According to PBEsol ΔSCF on r²SCAN+rVV10 geometries, a surface Ru atom (bonded to 9 Ru, and to 2 C and Mo of the adsorbate; 0.1 Å above the adsorbate-free surface's top heavy atom) beside intact adsorbed Mo(C6H6)2 on bare Ru(0001) (coverage 0.99 per nm²) (remark: its lab check passed, but had no case like this; partly dissociated, with a bond stretched by over 18%; at best metastable, as a reacted form is lower) has a Ru 3d5/2 binding energy (referenced to the Fermi level, calibrated to one measured line) of 279.80 eV and an EB(Ru 3d5/2) − EB(substrate Ru 3d5/2) of -0.19 eV.